DFT results

| compound | space group | theory | bulk modulus [GPa] | experimental value |
|---|---|---|---|---|
| BaTe | P$\bar{3}$m1, trigonal | r²SCAN+rVV10 | 32 | BaTe (NaCl type, Fm-3m): bulk modulus 30.5 GPa (mean cation polyhedral modulus, equals crystal's by symmetry) |
| Cl$_5$La$_5$O$_{13}$SrW$_2$Zn | P$\bar{1}$, triclinic | r²SCAN+rVV10 | 95 | - |
| Al$_2$CuNaS$_4$ | Pmn2$_1$, orthorhombic | r²SCAN | 64 | - |
| AgLa$_2$O$_2$P | P3m1, trigonal | r²SCAN | 93 | - |